Computed values

orthorhombic Ca<sub>5</sub>Te<sub>4</sub>S in Immm, n-type conduction
functional: HSE06 with spin–orbit coupling
Seebeck coefficient (1e+18 cm⁻³ doping, 900 K): -623 uV/K
Seebeck coefficient (1e+19 cm⁻³ doping, 900 K): -426 uV/K
Seebeck coefficient (1e+20 cm⁻³ doping, 900 K): -233 uV/K
Seebeck coefficient (1e+21 cm⁻³ doping, 900 K): -83 uV/K